cyclo[CCHCHCHCH](ads) → CHCHCHCHC(ads) on Ir(211) by rev-vdW-DF2 => TS bond distance of the cleaving C–C bond 2.01 Å, magnitude of the TS imaginary frequency with the slab atoms held fixed 393 1/cm, net Bader charge on the adsorbate in the activated complex -0.47 e, E_ZPE(TS) − E_ZPE(IS) -0.05 eV